Calculated properties

ωB97M-V/C-PCM//B3LYP-D4 gives the aqueous cleavage of the Si-Cl bond of Si(OSiH3)(OH)2-Cl (a cluster model of SiO2 with leftover Cl) by HF (3 further explicit waters, etchant at 1 mol/L, associative path) (remark: this method missed its lab check) a Gibbs free energy of association of the separated reactants into the reactant complex at 25 °C of 18.7 kJ/mol. r2SCAN predicts that an O atom (bonded to 1 In, 2 Ga and 1 Zn; 2.87 Å from the defect) at interstitial H (charge -1; as a hydroxyl; nearest metals Zn at 2.3 Å, Ga at 2.6 Å, In at 2.7 Å, In at 2.7 Å and In at 2.8 Å) in amorphous In-Ga-Zn oxide (In:Ga:Zn = 1:2:1) (remark: such values missed their lab check; a learned potential made the glass; metals trap two of the electrons, and in HSE06 such forms are almost never as stable as charge +1; includes a lasting rearrangement of the glass) has an oxygen-17 quadrupolar coupling C_Q of 2.86 MHz and a η (EFG) of 0.24. r2SCAN ΔSCF gives Sc_Mg-B_Mg in periclase (MgO) (charge 0, atom: B with 2 O at 1.47 to 1.50 Å and 2 Mg at 2.51 to 2.53 Å, part of the defect) (remark: such values missed their lab check, which had only other elements) a B 1s BE shift referenced to the boron-on-magnesium defect with charge +1 of -3.78 eV, an initial-state B 1s binding-energy shift with respect to the B_Mg defect with charge +1 of -2.72 eV and a core-hole screening contribution to the B 1s binding-energy shift with respect to substitutional B_Mg with charge +1 of -1.06 eV. r2SCAN+rVV10 predicts that initially bare Ag(100), after adsorbing 0.8 F per nm² (1.33 nm² cell) has an average Bader charge, before surface modification, on surface Ag atoms that receive 1 added F of -0.02 e, a mean net atomic charge (Bader) after modification, surface Ag with 1 added F neighbours of 0.14 e, a ⟨d(Ag–Ag)⟩ of the intact back bonds before modification for surface Ag bonded to 1 of the added F atoms of 2.870 Å and a dbb(Ag–Ag), mean over intact back bonds, after modification, surface Ag bonded to 1 added F of 2.891 Å. LAK ΔSCF on r2SCAN geometries gives a Ga atom (with a share of the trapped electrons; neighbours O at 1.93, 1.94 and 2.18 Å; nearest metal Ga at 2.45 Å; 2.33 Å from the defect) at an O vacancy (charge 0; the missing O was bonded to 3 Ga; nearest metals Ga at 2.1 Å, Ga at 2.1 Å, Ga at 2.3 Å, Ga at 3.0 Å and Ga at 3.2 Å) in amorphous Ga₂O₃ (remark: not checked against measurements; a learned potential made the glass) a XPS chemical shift ΔEb of the Ga 2p level relative to its mean in the defect-free film of 0.03 eV. RPBE predicts that a single O adatom on bare RuAl(110) (remark: not checked against measurements) has an adsorption energy relative to the free atom (negative = bound) of -5.531 eV. DD-PBE0 on r2SCAN geometries predicts that an extra Ni atom in borophosphosilicate glass with three B and two P to 14 Si (charge 0, mean over cells' lowest sites) (remark: not checked against measurements; the glass is a bond-switching model; an electronic state is unsure; this method may prefer other sites) has a solution energy referenced to the isolated Ni atom of -0.85 eV. r2SCAN predicts that an extra V atom in amorphous TaC (relaxed from the largest voids, mean over sites) (remark: this method missed its lab check; a learned potential made the glass; the glass settled further at some sites; single hops understate the barrier to diffusion) has a minimum single-hop barrier of 1.66 eV. HSE06 gives a C_Mg center in ordered Mg₀.₅Zn₀.₅Se in P4̄m2 (chemically ordered alloy, elemental reservoirs (Δμi = 0 for all species)) (remark: not checked against measurements) an energy of formation for net charge -2 with the electron chemical potential at the VBM of 12.41 eV. rev-vdW-DF2 predicts that the reaction (CH3)3CNH2* → CH3C(CH2)(CH3)NH2* + H* on Ru(0001) precovered with 5.9 CH3 per nm² (1.02 nm² cell) (remark: this method missed its lab check on clean surfaces' barriers; any barrier to entering the layer is left out) has a transition-state level on the energy profile, with the gas-phase reactant as zero of 0.03 eV. DD-RSH-CAM gives Ir on Mg's site in rutile MgF2 in P42/mnm (remark: spin-orbit coupling matters here, and is left out; less sure for a partly filled d or f shell; the host's gap may be too wide) a trap level Et − Ev (−3/−4) of 13.56 eV and a trap depth Ec − Et (−3/−4) of 0.65 eV. PBEsol predicts that layered hexagonal (held flat) AlN with Hf on 6.25% of the cation sites and compensating vacancies on 2.08% of the cation sites (clamped to the wurtzite phase's (0001) plane at +2% biaxial strain, one quasi-random Al44Hf3N48 cell) (remark: not checked against measurements) has an energy above the wurtzite film of 190.9 meV per formula unit.